With DD-RSH-CAM with spin-orbit coupling, we obtain for Ti3GeO8 (C222) a calculated excess of the least direct gap over the band gap by DD-RSH-CAM of 0.00 eV. Calculations on θ-aluminum oxide with DD-RSH-CAM yield a calculated excess of the least direct gap over the band gap by DD-RSH-CAM of 0.32 eV. Calculations on high-temperature Ru2Ge3 with DD-RSH-CAM with spin-orbit coupling yield a calculated excess of the least direct gap over the band gap by DD-RSH-CAM of 0.00 eV. Calculations on As4S5 (tetraarsenic pentasulfide) (P2_1) with DD-RSH-CAM with spin-orbit coupling yield a calculated excess of the least direct gap over the band gap by DD-RSH-CAM of 0.13 eV. Calculations on BeHg3S4 (I-42m) with DD-RSH-CAM with spin-orbit coupling yield a calculated excess of the least direct gap over the band gap by DD-RSH-CAM of 0.00 eV. With DD-RSH-CAM with spin-orbit coupling, we obtain for AlInP2 (P-4m2) a calculated excess of the least direct gap over the band gap by DD-RSH-CAM of 0.22 eV. With DD-RSH-CAM with spin-orbit coupling, we obtain for TaLaNaKO5 (P4/nmm) a calculated excess of the least direct gap over the band gap by DD-RSH-CAM of 0.07 eV. With DD-RSH-CAM with spin-orbit coupling, we obtain for BiAgO2 (P2_1/m) a calculated excess of the least direct gap over the band gap by DD-RSH-CAM of 0.51 eV. Calculations on In2Zn3Te6 (C2) with DD-RSH-CAM with spin-orbit coupling yield a calculated excess of the least direct gap over the band gap by DD-RSH-CAM of 0.00 eV. Calculations on BaNb2O6 (barium metaniobate) (Pmma) with DD-RSH-CAM with spin-orbit coupling yield a calculated excess of the least direct gap over the band gap by DD-RSH-CAM of 0.66 eV. With DD-RSH-CAM with spin-orbit coupling, we obtain for Ga5As3S3 (Pmm2) a calculated excess of the least direct gap over the band gap by DD-RSH-CAM of 0.00 eV. Calculations on ScGaB2O6 (R-3) with DD-RSH-CAM with spin-orbit coupling yield a calculated excess of the least direct gap over the band gap by DD-RSH-CAM of 0.23 eV. Calculations on Ca2SnO4 (calcium orthostannate) (Pbam) with DD-RSH-CAM with spin-orbit coupling yield a calculated excess of the least direct gap over the band gap by DD-RSH-CAM of 0.19 eV. With DD-RSH-CAM, we obtain for rock-salt magnesium oxide a calculated excess of the least direct gap over the band gap by DD-RSH-CAM of 0.00 eV. With DD-RSH-CAM, we obtain for TmGaO3 (Pnma) (remark: 4f levels left out) a calculated excess of the least direct gap over the band gap by DD-RSH-CAM of 0.00 eV. Calculations on LiNbO3-type zinc metastannate (R3c) with DD-RSH-CAM with spin-orbit coupling yield a calculated excess of the least direct gap over the band gap by DD-RSH-CAM of 0.03 eV.